Computed values

crystal; space group; case; method; remark; surface energy per unit area [J/m^2]
Co₂PtNi₂ (001); C2/m; slab thickness = 12.1 Å; PBEsol; -; 2.89
TaPt; P4/nmm; (110) surface, 14.2 Å film; MACE-MPA-0 (machine-learned potential); -; 1.81
MgYNi₂Si₂ (10-10); P-3m1; slab thickness = 13.9 Å; r²SCAN+rVV10; doubtful: it includes the strain energy of another functional's geometry; 2.28
Ti2Fe; I4/mmm; (110) surface, 6.3 Å film; LDA; doubtful: it includes the strain energy of another functional's geometry; 2.29
Rb₂PdSe₂ (100); Immm; slab thickness = 5.7 Å; PBEsol; -; 0.66
Ti₄NbGa₃ (101); I4/mcm; slab thickness = 11.2 Å; SevenNet-0 (machine-learned potential); -; 1.67
Hf₆Si₂P (10-10); P-62m; slab thickness = 18.6 Å; r2SCAN; -; 2.31
TiTaB₃ (001); Cmcm; slab thickness = 6.1 Å; HSE03; doubtful: it includes the strain energy of another functional's geometry; 4.01
Pb5S2Se3; Immm; (100) surface, 8.5 Å film; r2SCAN; -; 0.27
V₅Al₃ (100); I-4m2; slab thickness = 3.7 Å; WC; doubtful: it includes the strain energy of another functional's geometry; 2.46
B1 PuTe (110); -; slab thickness = 6.5 Å; MACE-MPA-0 (machine-learned potential); -; 0.79
In2AlF6; C2/m; (010) surface, 14.5 Å film; PBEsol; -; 0.21